DFT results

crystal; symmetry; case; functional; remark; result
RhGa15Ge4Sb8Te4; Cm, No. 8; -; r2SCANh; -; E_form -0.23 eV atom⁻¹
La2IrCu3; Pmmn; -; DFT-r2SCAN; -; "G-modulus 18 GPa; elastic modulus 50 GPa"
Mo5C2; C2/c, No. 15; isolated Pd solute atom; DFT-r2SCAN; -; "dilute heat of solution of Pd 0.68 eV; solution energy of Pd at the solubility limit 0.79 eV; Pd impurity relaxation volume Ω_rel 0.0 Å³"
BaHf7RuO16; P1, No. 1; -; DFT-r2SCAN; -; "theoretical density 9.20 g cm⁻³; E_hull (compound itself excluded from the hull) 154 meV atom⁻¹; cohesive energy (E_coh) 7.32 eV atom⁻¹"
Bi4As2S3; P-3m1, No. 164; -; evGW0 from r2SCAN; -; smallest direct gap from eigenvalue self-consistent GW0 1.07 eV
MgHgSi2P4; I-4, No. 82; (110) face; HSE06, as a correction to r2SCAN+rVV10; from the mean of two faces 0.4 eV apart; "HSE06 ionization potential 5.90 eV; E_vac − E_CBM (HSE06, most stable face) 3.72 eV"
Ta4NbGe3; I4/mcm; (213) surface; DFT-r2SCAN; -; surface formation energy 2.02 J/m2
Ga2TeSe2; Cc, No. 9; -; a fit to the RPA's screening (on r2SCAN's bands); -; inverse screening length 1.18 Å⁻¹
Nd2SbO2; I4/mmm, No. 139; -; DFT-r2SCAN; -; "theoretical density 6.71 g cm⁻³; E_hull (compound itself excluded from the hull) -34 meV atom⁻¹; N(EF) 0.15 per eV per atom"
ZnAu2AlF7; Imma; -; DFT-r2SCAN; -; E_form -2.21 eV atom⁻¹
SrSiF6; R-3m, No. 166; -; r2SCAN+U ΔSCF, scaled to measurement; -; estimated position of the lowest-energy 4f–5d absorption of trivalent cerium 5.51 eV
Ga7Ru(BF4)8; P1, No. 1; (100) face; DFT-r2SCAN; may be polar; surface formation energy 0.11 J/m2
wurtzite-stannite Cu2HgSiS4; -; (010) face; r2SCAN+rVV10; -; ionization potential (IP) 5.33 eV
pavonite (AgBi3S5); -; -; the study of doping limits (r2SCAN, against HSE06's band edges); -; "n-type Fermi-level limit below EC 0.31 eV; p-type doping limit above the VBM 0.43 eV; max(n-type doping limit below CBM, p-type doping limit above VBM) 0.43 eV"
Li2Ta3N5; C2/m, No. 12; -; DFT-r2SCAN; -; "G-modulus 173 GPa; elastic modulus 423 GPa"
LuTa3O9; P21/m, No. 11; -; DFT-HSE06; -; "computed minimum direct band gap 5.10 eV; computed E_gap with SO coupling 4.92 eV"